compound  system  method  remark  hole barrier (interface that the polarization points toward) [eV]
a shorted capacitor of polar (Pca21) HfO2 (001) between N-ended VN(111) electrodes  8 cation planes thick, rock-salt VN strained to fit the film, abrupt single-domain model, polarization counted from cubic fluorite  PBEsol on r²SCAN+rVV10 geometries  the same calculation in HSE06 missed its lab check; an electrode reconstructed  0.48
a shorted capacitor of polar (Pca21) HfO2 (001) between VO2-ended SrVO3(001) electrodes  8 cation planes thick, cubic perovskite SrVO3 strained to fit the film, abrupt single-domain model, polarization counted from cubic fluorite  spin-polarized r²SCAN+rVV10 on geometries relaxed without spin  the same calculation in HSE06 missed its lab check; the electrode is strained by up to 7.2%; an electrode reconstructed; sensitive to spin  1.12
(001)-oriented polar orthorhombic HfO2 (space group Pca2_1) between short-circuited (111)-oriented rhodium electrodes  tFE = 8 cation layers, Rh (fcc) strained to the FE, abrupt interfaces, single domain, P referenced to Fm-3m fluorite  LDA on r²SCAN+rVV10 geometries  the same calculation in HSE06 missed its lab check; the electrode is strained by up to 5.8%  1.62